DFT results

formula & system & functional & remark & result \\
\hline
interstitial H near the interface of Al2O3 on GaN(0001) & 5.1 Å into the GaN from interface 2, the N face, (000-1), of GaN against Al2O3, bonded to 1 N at charge +1, bonded to 3 Ga at charge -1 & r²SCAN & one site in one model; a metastable level in HSE06; the same calculation in HSE06 missed its lab check & E_t − E_v (0/-1), GaN 1.42 eV \\
N vacancy close to the SiO2/GaN interface for the two polar orientations of GaN & Ga-face GaN(0001)/SiO2, interface no. 1, 1.3 Å on the GaN side & r²SCAN & one site in one model; the defect moves or rebonds away from this site; includes a wider rearrangement of the stack; its rebonding leaves an atom further out short of a bond; the same calculation in HSE06 missed its lab check & E_t − E_v (+3/+1), GaN 1.22 eV \\
dangling bond on an N atom bonded to three Ga, near Si3N4/polar-GaN interfaces & N-face GaN(000-1)/Si3N4, interface no. 2, 1.0 Å on the GaN side & TASK & one site in one model; the defect moves or rebonds away from this site; the same calculation in HSE06 failed its lab check on Si and SiC & E_t − E_v (+1/-1), GaN 0.81 eV \\